Computed values

compound; symmetry; case; functional; remark; IP [eV]; lab value
HfZrVS6; -; sheet; HSEsol; -; 6.6; -
SbInSeTe2; R3m; two-dimensional structure, 1L nanosheet; PBE0@PBE; doubtful; 5.5; -
RbNbS3; Cmc21; (010) surface, 18.2 Å film; DFT-HSE06; -; 5.0; -
MgHgS2; R-3m; (11-20) surface, 7.9 Å film; TASK; -; 6.3; -
cesium gold hydride Cs2AuH5; I4mm; (100) slab, t_film = 9.3 Å; DFT-PBEsol; -; 3.1; -
NaLiTe; P4/nmm; (100) surface, 11.2 Å film; sX-LDA; -; 5.1; -
GeSbSe; C2/m; sheet, 1 layer; HSEsol; -; 5.0; -
tin sulfide SnS; P4/nmm; (001) slab, t_film = 23.0 Å; optB86b-vdW; -; 4.4; SnS (Pnma): ionisation energy 4.71 eV (single crystal, 300 K, XPS)
LaBrI2(001); P2_1/m; t_film = 22.5 Å; HSEsol+SOC; -; 6.9; -
Pb4SnSe2Te3; Imm2; (010) surface, 9.5 Å film; r2SCAN+rVV10; -; 4.6; -
PtSSe; P-3m1; two-dimensional structure, 1L nanosheet; DFT-r2SCAN; doubtful; 6.6; -
IrPTe(010); Pca2_1; t_film = 6.1 Å; HISS; -; 5.8; -